[r²SCAN] AgSbOS in Pbcm: splitting of the top two valence bands = 0.00 eV